| formula | case | theory | remark | m_Hirshfeld(Ni) [μ_B] | total spin moment of the cell [μ_B] |
|---|---|---|---|---|---|
| one Ni atom on free-standing graphene with a four-atom hole (one C and its three neighbours) | where it lands | r2SCAN+rVV10 | the spin state depends on the k-mesh | 0.00 | 0 |